{"compound": "layer of atomic O on the Si/Ti-terminated C54-TiSi2(131) surface", "system": "axes a < b < c, 5.4 O atoms/nm²", "method": "BEEF-vdW on rescaled rev-vdW-DF2 geometries", "remark": "the same calculation in rev-vdW-DF2 missed its lab check on pure metals", "⟨E_ads⟩ per O, reference H2O(g) − H2(g), negative if exothermic [eV]": -1.58}